rev-vdW-DF2 run on an adlayer of chd on Ru(10-11), 1.59 nm² cell, chd: 1,3-cyclohexadiene finished: work function (1.3 per nm²) = 3.96 eV, mean Bader charge per adsorbate (1.3 per nm²) = -0.49 e, work function (1.9 per nm²) = 3.79 eV, mean Bader charge per adsorbate (1.9 per nm²) = -0.47 e, work function (3.8 per nm²) = 3.48 eV, mean Bader charge per adsorbate (3.8 per nm²) = -0.44 e
rev-vdW-DF2 run on Ir(111) slab with a CHC adsorbate layer, A = 1.03 nm² (remark: the surface itself rearranges; at best metastable in rev-vdW-DF2; lies above a mixture of thinner and denser layers in rev-vdW-DF2) finished: work function (7.8 per nm²) = 4.28 eV, mean Bader charge per adsorbate (7.8 per nm²) = -0.41 e